compound, space group, case, functional, remark, result, measured
tetragonal Nb4VN5, "I4/mmm, #139", +1% equibiaxial strain in (100), DFT-PBEsol, -, net magnetic moment 0.11 μB per atom, -
fluorite CeO2, -, -, DFT (r2SCAN), -, lowest optical phonon at the zone centre (negative if imaginary) 270.9 cm⁻¹, -
hexagonal AlBNAs, "P-6m2, #187", -, r2SCAN+D3(BJ), -, hole mass (harmonic mean over directions) 0.192 m_e, -
InGa3P4, R3m, -, LAK, -, computed smallest direct gap 1.919 eV, -
rutile ZnF2, "P4_2/mnm, #136", -, DFT (r2SCAN), -, computed smallest direct gap 4.278 eV, band gap 7.0 eV
tetragonal ordered SrZr0.5Ti0.5O3, "P4/mmm, #123", at 15 gigapascals, DFT (r2SCAN), doubtful, hole mass (harmonic mean over directions) 1.288 m_e, -
orthorhombic ordered Hf0.25Ti0.75O2, "Pmmm, #47", -, LAK, doubtful: it includes the strain energy of another functional's geometry, formation energy -3.50 eV per atom, -
rhombohedral ordered MnNi2In0.5Ga0.5, "R-3m, #166", -, PET-OMat-S (machine-learned potential), -, elastic constant C11 244.3 GPa; elastic constant C12 107.7 GPa; elastic constant C13 84.77 GPa; elastic constant C33 247.8 GPa; elastic constant C44 33.14 GPa, -
tetragonal TiTaCo6, "P4/mmm, #123", uniaxially strained by -1.5% along [100], DFT-PBE, -, computed band gap 0.00 eV, -
orthorhombic BaPbTi2O6, "Amm2, #38", -0.75% equibiaxial strain in (001), DFT-PBEsol, -, mean electron effective mass 0.73 electron masses, -
trigonal SnSi5C6, "P3m1, #156", -1.2% equibiaxial strain in (0001), GFN1-xTB (tight binding), -, volume 11.4 Å³ per atom, -
monoclinic ordered Sn0.125Si0.375Ge0.5, "Cm, #8", "Cm-ordered, unlike-pair fraction 33%", hybrid DFT (HSE06), -, computed band gap 0.59 eV, -
cubic Be2Ge, "Fm-3m, #225", +0.75% equibiaxial strain in (110), DFT-PBEsol, -, lowest optical phonon at the zone centre (negative if imaginary) 354.6 cm⁻¹, -
trigonal ordered Cd0.5Hg0.5Se0.5Te0.5, "P3m1, #156", uniaxially strained by -0.5% along [0001], DFT-PBEsol, -, lowest optical phonon at the zone centre (negative if imaginary) 25.14 cm⁻¹, -
VS2, -, "2D form, -2.4% in-plane biaxial strain", PW91, doubtful, net magnetic moment 0.01 μB per atom, -
trigonal ordered Ge0.25Si0.75O2, "P3, #143", uniaxially strained by -0.8% along [0001], DFT-PBEsol, -, mean electron effective mass 0.63 electron masses, -